Simulation summary

| formula | system | theory | remark | result |
|---|---|---|---|---|
| (Ca, Sn)-codoped w-GaN with Ca on 8.33% and Sn on 8.33% of cation sites | zero pressure, one Ga₄₀Ca₄Sn₄N₄₈ SQS, single-domain state | r²SCAN+rVV10 | this method missed its lab check | piezoelectric coefficient d33 4.6 pm/V; piezoelectric coefficient d31 -2.2 pm/V; piezoelectric coefficient d15 -4.5 pm/V; film piezoelectric modulus d33,f under substrate clamping, along c 3.18 pm/V |
| polar orthorhombic (Pca21) ZrO2 with Ga on 6.25% of the cation sites and compensating vacancies on 1.56% of the O sites | stress-free, one quasi-random Zr30Ga2O63 cell, single domain, axis 1 the long one and 3 along the polarization as counted from fluorite | r²SCAN+rVV10 | not checked against measurements | piezoelectric coefficient d33 -1.6 pm/V; piezoelectric coefficient d31 -2.1 pm/V; piezoelectric coefficient d32 -4.3 pm/V; piezoelectric coefficient d15 -3.2 pm/V; piezoelectric coefficient d24 14.4 pm/V; film piezoelectric modulus d33,f under substrate clamping, along c -3.62 pm/V |
| wurtzite AlN with 41.7% Gd on the cation sublattice | zero pressure, one Al₂₈Gd₂₀N₄₈ SQS, single-domain state | HSE06 | the same calculation in r2SCAN+rVV10 missed its lab check | piezoelectric coefficient d33 20.9 pm/V; piezoelectric coefficient d31 -9.3 pm/V; piezoelectric coefficient d15 -6.2 pm/V; film piezoelectric modulus d33,f under substrate clamping, along c 10.12 pm/V |
| (Be, Ti)-codoped w-GaN with Be on 8.33% and Ti on 8.33% of cation sites | zero pressure, one Ga₄₀Be₄Ti₄N₄₈ SQS, single-domain state | r2SCAN | the same calculation in r2SCAN+rVV10 missed its lab check | piezoelectric coefficient d33 2.6 pm/V; piezoelectric coefficient d31 -1.2 pm/V; piezoelectric coefficient d15 -2.0 pm/V; film piezoelectric modulus d33,f under substrate clamping, along c 1.92 pm/V |
| Pca2₁ Hf₀.₅Zr₀.₅O₂ with 6.25% Mn on cation sites, compensated by vacancies on 3.12% of O sites | cell and ions relaxed to zero stress, single Hf₁₅Zr₁₅Mn₂O₆₂ SQS cell, single-domain state, 1 along the long axis, 3 along P measured from the fluorite phase | r²SCAN+rVV10 | not checked against measurements | piezoelectric coefficient d33 -1.6 pm/V; piezoelectric coefficient d31 -1.7 pm/V; piezoelectric coefficient d32 -2.9 pm/V; piezoelectric coefficient d15 -2.1 pm/V; piezoelectric coefficient d24 7.6 pm/V; film piezoelectric modulus d33,f under substrate clamping, along c -3.14 pm/V |
| wurtzite GaN with 25% Y on the cation sublattice | zero pressure, one Ga₃₆Y₁₂N₄₈ SQS, single-domain state | LDA | the same calculation in r2SCAN+rVV10 missed its lab check | piezoelectric coefficient d33 12.5 pm/V; piezoelectric coefficient d31 -5.5 pm/V; piezoelectric coefficient d15 -5.4 pm/V; film piezoelectric modulus d33,f under substrate clamping, along c 7.14 pm/V |
| polar orthorhombic (Pca21) ZrO2 with Al on 6.25% of the cation sites and compensating vacancies on 1.56% of the O sites | stress-free, one quasi-random Zr30Al2O63 cell, single domain, axis 1 the long one and 3 along the polarization as counted from fluorite | r²SCAN+rVV10 | not checked against measurements; functionals disagree widely | piezoelectric coefficient d33 -2.1 pm/V; film piezoelectric modulus d33,f under substrate clamping, along c -4.19 pm/V |
| (Mg, Sn)-codoped w-GaN with Mg on 25% and Sn on 25% of cation sites | zero pressure, one Ga₂₄Mg₁₂Sn₁₂N₄₈ SQS, single-domain state | r2SCAN | the same calculation in r2SCAN+rVV10 missed its lab check | piezoelectric coefficient d33 5.7 pm/V; piezoelectric coefficient d31 -2.6 pm/V; piezoelectric coefficient d15 -4.4 pm/V; film piezoelectric modulus d33,f under substrate clamping, along c 4.06 pm/V |
| wurtzite Al0.67Sc0.33N with Ca on 8.33% of the cation sites and Hf on 8.33% of the cation sites | stress-free, one quasi-random Al24Sc16Hf4Ca4N48 cell, single domain | LDA | the same calculation in r2SCAN+rVV10 missed its lab check; uncertain, as one strain is very soft; functionals disagree widely | piezoelectric coefficient d33 336.3 pm/V |
| charge-compensated Al/Si co-doped polar orthorhombic HfO₂ (Pca2_1) with Al on 12.5% and Si on 6.25% of cation sites and vacancies on 3.12% of O sites | cell and ions relaxed to zero stress, single Hf₂₆Al₄Si₂O₆₂ SQS cell, single-domain state, 1 along the long axis, 3 along P measured from the fluorite phase | PBEsol | not checked against measurements; uncertain, as one strain is very soft | piezoelectric coefficient d33 -3.5 pm/V; piezoelectric coefficient d31 0.1 pm/V; piezoelectric coefficient d32 -3.1 pm/V; piezoelectric coefficient d15 -4.5 pm/V; piezoelectric coefficient d24 17.1 pm/V |
| wurtzite Al₀.₇₅Sc₀.₂₅N with 8.33% Gd on the cation sublattice | zero pressure, one Al₃₂Sc₁₂Gd₄N₄₈ SQS, single-domain state | LDA | the same calculation in r2SCAN+rVV10 missed its lab check | piezoelectric coefficient d33 22.8 pm/V; piezoelectric coefficient d31 -8.7 pm/V; piezoelectric coefficient d15 -3.7 pm/V; film piezoelectric modulus d33,f under substrate clamping, along c 12.04 pm/V |
| polar orthorhombic (Pca21) ZrO2 with Al on 12.5% of the cation sites, Ti on 6.25% of the cation sites and compensating vacancies on 3.12% of the O sites | stress-free, one quasi-random Zr26Al4Ti2O62 cell, single domain, axis 1 the long one and 3 along the polarization as counted from fluorite | LDA | not checked against measurements; uncertain, as one strain is very soft | piezoelectric coefficient d33 -5.4 pm/V; piezoelectric coefficient d31 -1.8 pm/V; piezoelectric coefficient d32 -1.7 pm/V; piezoelectric coefficient d15 -3.5 pm/V; piezoelectric coefficient d24 7.8 pm/V |